With PBEsol, we obtain for ordered InAl0.5Ga0.5O3 (Cm) (ε_biax = +1.6% in the (001) plane, all other strains zero) a strain energy per atom of 3.382 meV/atom and a mean biaxial stress (tension positive) of 3.369 GPa.

Calculations on W2C (tungsten semicarbide) (Pbcn) (uniaxial strain ε = +1.6% along [001]) with PET-OMat-S (machine-learned potential) yield a strain energy per atom of 3.518 meV/atom and a uniaxial tensile stress (negative in compression) of 5.464 GPa.

With MACE-MPA-0 (machine-learned potential), we obtain for Ba2GaTaO6 (P4/mmm) (biaxially strained by +1.2% in the (100) plane) a strain energy per atom of 3.093 meV/atom and a mean biaxial stress (tension positive) of 2.916 GPa.

With MACE-MPA-0 (machine-learned potential), we obtain for FeCoB2 (Pmn21) (+2.4% shear strain between [001] and [100]) a strain energy per atom of 2.949 meV/atom and a shear stress of 5.097 GPa.

Calculations on IrCoGeSi (P2_1) (biaxially strained by +1.5% in the (001) plane) with PBE yield a strain energy per atom of 4.155 meV/atom and a mean biaxial stress (tension positive) of 3.407 GPa.

Calculations on rutile TiO2 (P42/mnm) (-1.5% biaxial strain in the (001) plane) with Buckingham (force field) yield a strain energy per atom of 6.684 meV/atom and a mean biaxial stress (tension positive) of -7.202 GPa.

Calculations on ordered Sn0.25Si0.75C (P3m1) (biaxially strained by +2% in the (0001) plane) with PBE yield a strain energy per atom of 13.19 meV/atom and a mean biaxial stress (tension positive) of 8.536 GPa.

Calculations on KCuH3 (I4/mcm) (biaxially strained by +1.5% in the (001) plane) with PBE yield a strain energy per atom of 0.526 meV/atom and a mean biaxial stress (tension positive) of 0.670 GPa.

With r2SCAN, we obtain for WMoO6 (P21) (+2.25% uniaxial strain along [100], other dimensions held) a strain energy per atom of 2.221 meV/atom and a uniaxial tensile stress (negative in compression) of 2.571 GPa.

Calculations on GeSi2P4 (P21/m) (+1.2% biaxial strain in the (100) plane) with PET-OMat-S (machine-learned potential) yield a strain energy per atom of 1.814 meV/atom and a mean biaxial stress (tension positive) of 1.126 GPa.

Calculations on θ-aluminium oxide (C2/m) (ε_biax = +4.5% in the (001) plane, all other strains zero) with PET-OMat-S (machine-learned potential) yield a strain energy per atom of 51.06 meV/atom and a mean biaxial stress (tension positive) of 17.41 GPa.

With rigid-ion Morse (force field), we obtain for BaSr2Ti3O9 (P-3m1) (biaxially strained by +2% in the (0001) plane) a strain energy per atom of 11.06 meV/atom and a mean biaxial stress (tension positive) of 6.939 GPa.

Calculations on ordered AlP0.25As0.75 (Amm2) ([001]–[010] shear strain: +5.4%) with PBE yield a strain energy per atom of 11.07 meV/atom and a shear stress of 2.879 GPa.

Calculations on ordered Cd0.5Zn0.5SnO3 (R3) (uniaxial strain ε = -1% along [11-20]) with PET-OMAD-S (machine-learned potential) yield a strain energy per atom of 0.627 meV/atom and a uniaxial tensile stress (negative in compression) of -1.637 GPa.

With SevenNet-l3i5+D3(BJ) (machine-learned potential), we obtain for MnFe2Al (R-3m) (biaxially strained by +2% in the (11-20) plane) a strain energy per atom of 9.371 meV/atom and a mean biaxial stress (tension positive) of 6.451 GPa.

Calculations on TaNb2N3 (Pmn21) (-1.6% biaxial strain in the (001) plane) with PET-OMAD-S (machine-learned potential) yield a strain energy per atom of 11.67 meV/atom and a mean biaxial stress (tension positive) of -11.23 GPa.

With PBE, we obtain for ordered Si0.5Ge0.5 (R-3m) (biaxially strained by -0.5% in the (11-20) plane) a strain energy per atom of 0.632 meV/atom and a mean biaxial stress (tension positive) of -0.875 GPa.

Calculations on LaYGeI2 (R3m) (biaxially strained by +2% in the (0001) plane) with PBE+D3(BJ) yield a strain energy per atom of 5.906 meV/atom and a mean biaxial stress (tension positive) of 1.386 GPa.

With SevenNet-l3i5 (machine-learned potential), we obtain for Na2Mg2CS (P4mm) (ε_biax = +1.5% in the (001) plane, all other strains zero) a strain energy per atom of 1.835 meV/atom and a mean biaxial stress (tension positive) of 1.037 GPa.

With PET-OMat-S (machine-learned potential), we obtain for LiFe6Ge4 (R-3m) (+1.5% biaxial strain in the (0001) plane, other dimensions held) a strain energy per atom of 5.673 meV/atom and a mean biaxial stress (tension positive) of 4.513 GPa.

Calculations on PdAg2ZnAl4 (Amm2) (+0.8% biaxial strain in the (010) plane) with PBEsol (remark: doubtful) yield a strain energy per atom of 0.951 meV/atom.

With PW91, we obtain for Li2SbNbO6 (R-3) (uniaxial strain ε = -1% along [11-20]) (remark: doubtful: it includes the strain energy of another functional's geometry) a strain energy per atom of 2.225 meV/atom.

With r2SCAN, we obtain for a sheet of GaSe (gallium(II) selenide) (uniaxially strained by +1.5% along a shortest lattice vector, transverse dimensions unchanged) a strain energy per atom of 1.561 meV/atom, a σ_2D (uniaxial, tensile positive) of 1.176 N/m and a direction-averaged hole mass m_h (harmonic mean) of 2.599 m_0.

Calculations on RuPdNi2Ge4 (Pm) (biaxially strained by +1.5% in the (100) plane) with MACE-MPA-0 (machine-learned potential) yield a strain energy per atom of 3.148 meV/atom and a mean biaxial stress (tension positive) of 2.228 GPa.